- α-Al3Y: DFT-PBEsol (remark: not checked against measurements) spin-summed Fermi surface area 18.2 Å⁻², average carrier speed at the Fermi level 6.45 ×10⁵ m/s, density of states at the Fermi level 0.372 states/(eV atom)